Calculated properties

optB88-vdW//rev-vdW-DF2 predicts that the reaction Ni(tmeda)Cl2* → Ni(tmeda)Cl* + Cl* on Al/Ni-terminated NiAl(110) precovered with 3.0 CH3CH(CH2)CH3 per nm² (1.64 nm² cell, tmeda: tetramethylethylenediamine) (remark: the same calculation in rev-vdW-DF2 missed its lab check on clean surfaces' barriers; the barrier may be far too high, as the path may not begin at the reactant's lowest pose; any barrier to entering the layer is left out) has an apparent activation barrier, referenced to the gas-phase reactant of -1.03 eV.
r²SCAN+rVV10//rev-vdW-DF2 gives the reaction Ni(CH2CHCH2)(Cp)* → Ni(CH2CHCH)(Cp)* + H* on Ni/Si-terminated NiSi(111) precovered with 5.2 Cl per nm² (A = 1.16 nm²) (remark: the same calculation in rev-vdW-DF2 missed its lab check on clean surfaces' barriers; the layer rearranges into a higher form than its reference, and a lower one may exist; the search may have missed a lower arrangement of the layer; the barrier may be too low, as DFT didn't follow the whole path; any barrier to entering the layer is left out) an apparent activation barrier, referenced to the gas-phase reactant of -0.12 eV.
r²SCAN+rVV10//rev-vdW-DF2 predicts that the reaction (CH3)2NNH2* → CH3N(CH2)NH2* + H* on Mo(110) precovered with 10.7 CO per nm² (1.12 nm² cell) (remark: the same calculation in rev-vdW-DF2 missed its lab check on clean surfaces' barriers; the barrier may be too high, as the path starts above the reactants' lowest state; any barrier to entering the layer is left out; further bonds break past the saddle) has an apparent activation barrier, referenced to the gas-phase reactant of -0.20 eV.
optB88-vdW//rev-vdW-DF2 gives the dissociation of adsorbed AlCl₃ into adsorbed AlCl₂ and Cl on the Br-covered, Al-terminated Al₃Ti(110) surface (8.6 Br nm⁻²) (A = 1.4 nm²) (remark: the same calculation in rev-vdW-DF2 missed its lab check on clean surfaces' barriers; the layer has a lower arrangement that the search missed; the surface itself rearranges; the layer rearranges into a higher form than its reference, and a lower one may exist; may include a further rebuilding of the surface; only an estimate, as no saddle converged) an apparent activation barrier, referenced to the gas-phase reactant of 0.20 eV.
rev-vdW-DF2 predicts that MoO₂Cl₂* → MoO₂Cl* + Cl* on the Si-terminated tetragonal MoSi₂(112) surface with 6.5 CH₃/nm² preadsorbed (A = 1.24 nm²) (remark: this method missed its lab check on clean surfaces' barriers; the layer has a lower arrangement that the search missed; the surface itself rearranges; the layer rearranges into a higher form than its reference, and a lower one may exist; may include a further rebuilding of the surface) has an apparent activation barrier, referenced to the gas-phase reactant of -2.28 eV and a TS energy shift, covered minus clean surface, gas-referenced of 0.49 eV.
RPBE//rev-vdW-DF2 gives the reaction Rh(C2H4)2(acac)* → Rh(C2H4)(acac)* + C2H4* on Rh(111) precovered with 10.2 O per nm² (1.57 nm² cell, acac: acetylacetonate) (remark: any barrier to entering the layer is left out) an apparent activation barrier, referenced to the gas-phase reactant of 1.14 eV.
RPBE//rev-vdW-DF2 predicts that the elementary step SiF₃CH₃* + * → SiF₂CH₃* + F* on Pt(111) has an apparent activation barrier, referenced to the gas-phase reactant of 1.82 eV.
RPBE//rev-vdW-DF2 predicts that the dissociation of adsorbed Ta(CH₃)₃Cl₂ into adsorbed Ta(CH₂)(CH₃)₂Cl₂ and H on the Cl-covered, Al-terminated Al₃Ta(110) surface (7.2 Cl nm⁻²) (A = 1.4 nm²) (remark: the layer has a lower arrangement that the search missed; the surface itself rearranges; counts from the reactant's rearranged layer; may include a further rebuilding of the surface; a lower path may have been missed) has an apparent activation barrier, referenced to the gas-phase reactant of 2.43 eV.
RPBE//rev-vdW-DF2 predicts that the decomposition of surface-bound Ir(CH₂CHCH₂)(CO)₃ to surface-bound Ir(CH₂CHCH)(CO)₃ and H on Ir(211) with 7.7 coadsorbed O atoms per nm² (A = 1.82 nm²) (remark: a lower path, on which other bonds change too, may exist; the path may rise further; only an estimate, as no saddle converged) has an apparent activation barrier, referenced to the gas-phase reactant of 1.60 eV.
RPBE//rev-vdW-DF2 gives Si₃H₈* dissociation to SiH₃SiH₂SiH₂* + H* over Si-precovered, Si-terminated NiSi₂(111) (15.6 adatoms/nm²) (A = 1.15 nm²) an apparent activation barrier, referenced to the gas-phase reactant of 1.23 eV and a TS energy shift, covered minus clean surface, gas-referenced of 0.07 eV.
rev-vdW-DF2 gives the reaction Ru(EtCp)2* → Ru(cyclo[C(CHCH3)CHCHCHCH])(EtCp)* + H* on Al-terminated RuAl(100) precovered with 22.3 Ru per nm² (A = 1.61 nm²) (remark: this method missed its lab check on clean surfaces' barriers; the search may have missed a lower arrangement of the layer) an apparent activation barrier, referenced to the gas-phase reactant of -5.24 eV.
RPBE//rev-vdW-DF2 gives *Co(CH₂CHCH₂)(CO)₃ → *Co(CO)₃ + *CH₂CHCH₂ on CoSi(100) (Co/Si-terminated, Si precoverage 14.1 nm⁻²) (A = 1.56 nm²) (remark: the barrier may be far too high, as the path may not begin at the reactant's lowest pose; the surface itself rearranges; DFT didn't follow the whole path) an apparent activation barrier, referenced to the gas-phase reactant of 1.22 eV.
rev-vdW-DF2 gives the reaction RuCp2* → Ru(Cp)* + (Cp)* on Ru(0001) precovered with 7.5 CO per nm² (1.59 nm² cell) (remark: this method missed its lab check on clean surfaces' barriers; any barrier to entering the layer is left out; DFT didn't follow the whole path) an apparent activation barrier, referenced to the gas-phase reactant of -0.36 eV.
r²SCAN+rVV10//rev-vdW-DF2 predicts that CO₂* ⟶ CO* + O* on a 3.0 nm⁻² CO-precovered, Si-terminated Mo₃Si(110) surface (A = 1.35 nm²) (remark: the same calculation in rev-vdW-DF2 missed its lab check on clean surfaces' barriers; any barrier to entering the layer is left out) has an apparent activation barrier, referenced to the gas-phase reactant of -0.07 eV.
rev-vdW-DF2 predicts that the reaction HI* → H* + I* on Si-terminated TaSi2(10-12) precovered with 6.5 I per nm² (1.53 nm² cell) (remark: this method missed its lab check on clean surfaces' barriers; the barrier may be too high, as the path starts above the reactants' lowest state; the layer rearranges into a higher form than its reference, and a lower one may exist; the search may have missed a lower arrangement of the layer) has an apparent activation barrier, referenced to the gas-phase reactant of 0.76 eV and a TS energy shift, covered minus clean surface, gas-referenced of 1.05 eV.
r²SCAN+rVV10//rev-vdW-DF2 gives the reaction NiCp(NO)* → Ni(cyclo[CCHCHCHCH])(NO)* + H* on Ni-terminated δ-Ni2Si(100) (axes b < a < c) precovered with 2.9 N(CH3)2 per nm² (A = 1.05 nm²) (remark: the same calculation in rev-vdW-DF2 missed its lab check on clean surfaces' barriers; the surface itself rearranges) an apparent activation barrier, referenced to the gas-phase reactant of -1.42 eV and a TS energy shift, covered minus clean surface, gas-referenced of 0.80 eV.
r²SCAN+rVV10//rev-vdW-DF2 predicts that the reaction C2H2* → 2 CH* on Ru/Si-terminated CsCl-type RuSi(110) precovered with 14.4 Si per nm² (A = 0.97 nm²) (remark: the same calculation in rev-vdW-DF2 missed its lab check on clean surfaces' barriers; the barrier may be too high, as the path starts above the reactants' lowest state; the surface itself rearranges) has an apparent activation barrier, referenced to the gas-phase reactant of -0.73 eV and a TS energy shift, covered minus clean surface, gas-referenced of 0.07 eV.
RPBE//rev-vdW-DF2 gives the reaction Si2Cl6* → SiCl2SiCl3* + Cl* on Si-terminated CoSi2(111) precovered with 3.4 acac per nm² (1.49 nm² cell, acac: acetylacetonate) (remark: the layer has a lower arrangement that the search missed; counts from the reactant's rearranged layer; the top may be too high, as its layer is in a higher form than the reactant's; the barrier may be too low, as DFT didn't follow the whole path) an apparent activation barrier, referenced to the gas-phase reactant of 2.14 eV.
RPBE//rev-vdW-DF2 gives the reaction SiH3N(CH3)2* → SiH2N(CH3)2* + H* on Si-terminated MnP-type RhSi(011) (axes b < a < c) precovered with 10.1 F per nm² (1.58 nm² cell) (remark: the layer has a lower arrangement that the search missed; the surface itself rearranges; counts from the reactant's rearranged layer; may include a further rebuilding of the surface; any barrier to entering the layer is left out) an apparent activation barrier, referenced to the gas-phase reactant of 0.35 eV.
rev-vdW-DF2 predicts that the reaction Cu(P(CH3)3)(acac)* → Cu(CH3C(O)CHC(CH2)O)(P(CH3)3)* + H* on Al-terminated θ-CuAl2(001) precovered with 5.5 CH3 per nm² (1.83 nm² cell, acac: acetylacetonate) (remark: this method missed its lab check on clean surfaces' barriers; the surface itself rearranges; the layer rearranges into a higher form than its reference, and a lower one may exist) has an apparent activation barrier, referenced to the gas-phase reactant of -1.38 eV and a TS energy shift, covered minus clean surface, gas-referenced of 0.60 eV.
RPBE//rev-vdW-DF2 predicts that the reaction HF* → F* + H* on Si-terminated IrSi(011) (axes b < a < c) precovered with 10.2 F per nm² (A = 1.57 nm²) (remark: the layer has a lower arrangement that the search missed; the surface itself rearranges; counts from the reactant's rearranged layer; the search may have missed a lower arrangement of the layer; may include a further rebuilding of the surface) has an apparent activation barrier, referenced to the gas-phase reactant of 1.06 eV and a TS energy shift, covered minus clean surface, gas-referenced of 0.90 eV.
RPBE//rev-vdW-DF2 gives cyclo[C(CH₃)CH₂CH₂CH₂CH]* → cyclo[C(CH₃)CH₂CH₂CHCH]* + H* on the Si-terminated ZrSi₂(021) surface (axes c < a < b) an apparent activation barrier, referenced to the gas-phase reactant of 1.35 eV.
rev-vdW-DF2 predicts that Si₂H₆* → SiH₃SiH₂* + H* on Si-terminated C54-TiSi₂(111) with 15.4 F/nm² preadsorbed (A = 1.36 nm²) (remark: this method missed its lab check on clean surfaces' barriers; the layer has a lower arrangement that the search missed; the surface itself rearranges; counts from the reactant's rearranged layer; the top may be too high, as its layer is in a higher form than the reactant's; may include a further rebuilding of the surface) has an apparent activation barrier, referenced to the gas-phase reactant of 1.27 eV.
RPBE//rev-vdW-DF2 gives the reaction Al(EtCp)I2* → AlI2* + (EtCp)* on Al-terminated Ni2Al3(10-11) an apparent activation barrier, referenced to the gas-phase reactant of -0.59 eV.
rev-vdW-DF2 gives SiH₃Cl* → SiH₃* + Cl* on the Si-terminated tetragonal WSi₂(112) surface with 9.6 CO/nm² preadsorbed (A = 1.24 nm²) (remark: this method missed its lab check on clean surfaces' barriers; the layer has a lower arrangement that the search missed; the surface itself rearranges; counts from the reactant's rearranged layer; the top may be too high, as its layer is in a higher form than the reactant's; the search may have missed a lower arrangement of the layer; may include a further rebuilding of the surface; the layer is metastable) an apparent activation barrier, referenced to the gas-phase reactant of 1.05 eV.
optB88-vdW//rev-vdW-DF2 gives ScBr₃* → ScBr₂* + Br* on Al/Sc-terminated Al₃Sc(111) with 8.6 preadsorbed CH₃ per nm² (A = 1.16 nm²) (remark: the same calculation in rev-vdW-DF2 missed its lab check on clean surfaces' barriers; the barrier may be too high, as the path starts above the reactants' lowest state; the saddle has no imaginary mode on a rigid slab) an apparent activation barrier, referenced to the gas-phase reactant of 0.17 eV.